Computed values

According to r²SCAN, Cl impurity at the (11-24) symmetric tilt boundary with [1-100] tilt axis in hexagonal close-packed Ru (solute on the Ru site 0.8 Å away from the interface plane, boundary area of 0.65 nm² per solute atom) (remark: this method missed its lab check) has an E$_{seg}$ relative to a substitutional site in bulk Ru (negative if bound) of -1.30 eV.